Calculated properties

r²SCAN predicts that Mg4ZnS3Se2 (R3m) has a lattice constant a of 4.044 angstrom, a c of 49.58 angstrom, a density ρ of 2.957 g cm⁻³, a mean NN distance of 2.442 angstrom, a d_min(S–first shell) of 2.335 angstrom and a maximum first-shell S–neighbour separation r_max of 2.465 angstrom. r²SCAN gives In5Ga2Sb7 (R3m) a V/N of 33.4 Å3/atom.